Computed values

* LiCa3Ru2Ga6 (R3m): optB88-vdW (remark: doubtful: it includes the strain energy of another functional's geometry) formation energy -0.40 eV per atom
* Ca2GeS3 (P-3m1): r²SCAN hole mass (harmonic mean over directions) 0.672 m_e